Computed values

Formula, Symmetry, Case, Functional, V/N [Å3/atom]
NbVN2, "Pmm2, orthorhombic", 1/1 superlattice, PET-MAD-S 1.6 (machine-learned potential), 9.8